crystal; space group; system; method; remark; result; expt.
AlSnSbO6; P-31c; Mn on Sn's site; r2SCAN with HSE06 band edges; further charges may be stable; "(0/−) charge transition level above the VBM 2.50 eV; (0/−) charge transition level below the CBM 1.06 eV"; -
Cs₂B₁₂Cl₁₂; R-3, rhombohedral; at 300 K; DFT-r2SCAN; -; "κph 0.18 W/mK; monoisotopic lattice thermal conductivity 0.18 W/mK; κL at 100 nm grain size 0.17 W/mK; lattice component of thermal diffusivity 0.15 mm²/s; anharmonic phonon line width in % of frequency (heat-capacity-weighted average) 2.7"; -
gadolinium copper indium oxide (GdCu₂InO₄); P-3m1, trigonal; -; r2SCAN + spin-orbit coupling; -; "μ_orb of Gd (spins ∥ [−0.07 −0.14 1]) 0.019 μ_B; mL(Gd) with spins along the a direction 0.017 μ_B"; -
copper mercury manganese sulfide (Cu₂HgMnS₄); I-42m, tetragonal; -; DFT-r2SCAN; -; "electric field gradient Vzz at Hg 2.03 ×10²¹ V/m²; quadrupole asymmetry parameter for mercury 0.00"; -
marcasite-type FeSe2; Pnnm; holes; HSE06 + spin-orbit coupling; -; "peak relaxation-time-normalized power factor at room temperature 5.9 ×10¹⁰ W/(m K² s); peak relaxation-time-normalized power factor at 600 K 15 ×10¹⁰ W/(m K² s); peak relaxation-time-normalized power factor at 900 K 26 ×10¹⁰ W/(m K² s)"; -
B-type Sc₂O₃; -; Hf atom occupying a Sc lattice site (Hf_Sc), site 4i at 0.14 0 0.49, in the growth that favours it most; r2SCAN with HSE06 band edges; further charges may be stable; formation energy ΔEf with the Fermi level at the center of the bandgap -1.46 eV; -
Te₂SeO₇; Pmn2₁, orthorhombic; Cu interstitial defect (Cuᵢ); r2SCAN+rVV10 with HSE06 band edges; further charges may be stable; unpaired electron number in the q = +3 state 0.00; -
Y3Ir2PtIn3; P-62m; -; DFT-r2SCAN; -; "electric field gradient Vzz at Ir 29.4 ×10²¹ V/m²; quadrupole asymmetry parameter for iridium 0.00; Ir quadrupolar coupling constant CQ (absolute value) 579 MHz; maximum iridium nuclear quadrupole resonance (NQR) frequency 290 MHz"; -
francium copper fluoride (Fr₂CuF₈); I4/mmm, tetragonal; -; r2SCAN shifted to the HSE06 gap; -; "ordinary index no at 589 nm (E ⊥ c) 1.71; RI at 589 nm (along c) 2.01"; -
lanthanum iridium gold germanide (LaIrAuGe₂); P4/nmm, tetragonal; 193Ir Mössbauer spectroscopy; DFT-r2SCAN; -; "Ir quadrupole splitting 0.24 mm/s; electric field gradient Vzz at Ir 1.57 ×10²¹ V/m²; quadrupole asymmetry parameter for iridium 0.00"; -
NiPt₅Cu₆ intermetallic; Immm, orthorhombic; -; DFT-r2SCAN; -; "Curie point temperature 70 K; mean-field critical temperature 75 K; Curie–Weiss temperature 75 K; width of the magnon spectrum 48 meV"; -
La2TiPd3Sb4; P-4m2; -; r2SCAN + spin-orbit coupling; -; "orbital moment μL of La for spins parallel to the c axis -0.008 μ_B; mL(La) with spins along the a direction -0.009 μ_B; mL(Ti) with spins along the a direction -0.045 μ_B"; -
ruthenium iridium oxide (Ru₃IrO₈); Immm, orthorhombic; 193Ir Mössbauer spectroscopy; DFT-r2SCAN; -; "Ir quadrupole splitting -3.44 mm/s; electric field gradient Vzz at Ir -19.9 ×10²¹ V/m²; quadrupole asymmetry parameter for iridium 0.87"; -
palladium gold arsenide (Pd₅AuAs); P4/mmm, tetragonal; -; DFT-r2SCAN; -; "electric field gradient Vzz at Au 5.50 ×10²¹ V/m²; quadrupole asymmetry parameter for gold 0.00; Au quadrupolar coupling constant CQ (absolute value) 72.7 MHz; maximum gold nuclear quadrupole resonance (NQR) frequency 36.3 MHz"; -
CuC₃NH₄I; P-1, triclinic; S atom occupying a N lattice site (S_N), in equilibrium with the phases into which the crystal would decompose; r2SCAN+rVV10 with HSE06 band edges; -; formation energy ΔEf with the Fermi level at the center of the bandgap 1.10 eV; -
Zn3WN4; Pmn21; interstitial N; r2SCAN with HSE06 band edges; further charges may be stable; (−/3−) charge transition level below the CBM 0.08 eV; -
Ti4Mn3Ru; P4/mmm; -; r2SCAN + spin-orbit coupling; -; "MCA constant -0.065 MJ/m³; magneto-crystalline anisotropy energy E_MCA -0.015 meV per magnetic atom"; -
iron gallium boride (Fe₆GaB₂); Immm, orthorhombic; -; r2SCAN + spin-orbit coupling; -; "MCA constant 0.29 MJ/m³; magneto-crystalline anisotropy energy E_MCA 0.028 meV per magnetic atom; anisotropy field Ba 0.41 T; magnetic hardness parameter 0.34; upper bound on (BH)_max 451 kJ/m³"; -
lanthanum cobalt gallium nitride (LaCoGaN); P4/nmm, tetragonal; -; DFT-r2SCAN; The state that began with all its spins parallel has lost its moments, and lies 1.1 meV per spin above this order in r2SCAN, which is far less than parallel spins do in the model. So its spins don't follow the model, and none of these values can be relied on; Curie–Weiss temperature -270 K; -
Ti₄AuZn₅ intermetallic; C2/m, monoclinic; -; DFT-r2SCAN; -; "electric field gradient Vzz at Au -19.8 ×10²¹ V/m²; quadrupole asymmetry parameter for gold 0.93; Au quadrupolar coupling constant CQ (absolute value) 262 MHz; maximum gold nuclear quadrupole resonance (NQR) frequency 149 MHz"; -
cesium chromium fluoride (Cs₃CrF₇); Pbam, orthorhombic; -; r2SCAN + spin-orbit coupling; -; "orbital moment μL of Cr for spins parallel to the c axis -0.041 μ_B; mL(Cr) with spins along the a direction -0.039 μ_B"; -
Ti₅NbIr₆ intermetallic; Immm, orthorhombic; -; DFT-r2SCAN; -; quadrupole asymmetry parameter for niobium 0.28; -
pseudobrookite-type MgTi₂O₅; -; on the r2SCAN structure; G0W0@r2SCAN; -; calculated smallest valence-to-conduction band separation at the same k-point 4.77 eV; band gap 3.6 eV (298 K)
Y(SeO₃)₂; P2₁/c, monoclinic; -; DFT-r2SCAN; -; "O rms displacement from equilibrium along a, ⟨u_a²⟩^(1/2), at 298 K 0.114 Å; rms vibrational amplitude of O in the b direction at 298 K 0.115 Å; root mean square atomic displacement (O, ∥ c, 298 K) 0.121 Å"; -